{"formula": "SrBi2HfO6", "sg": "R3", "xc": "HSE12", "calculated lowest direct band-gap energy E_dir [eV]": 4.743}
{"formula": "barium monoferrite (BaFe2S4)", "xc": "evGW0@r2SCAN", "calculated lowest direct band-gap energy E_dir [eV]": 3.314}